DFT results

We ran DFT-r2SCAN on Fe6AlB2 (Immm) and found that its logarithmic volume derivative of the magnetic moment is 0.85 and its K is 178 GPa.
We ran DFT-r2SCAN on NiGaCr4S8 (F-43m) and found that its logarithmic volume derivative of the magnetic moment is 0.59 and its K is 92.8 GPa.
We ran r2SCAN+U on BiMnIrO6 (P42nm) and found that its logarithmic volume derivative of the magnetic moment is 1.09 and its K is 150 GPa.
When Ti10Sn6Si (P-31m) is calculated with DFT-r2SCAN, the logarithmic volume derivative of the magnetic moment is 6.52 and the K is 117 GPa.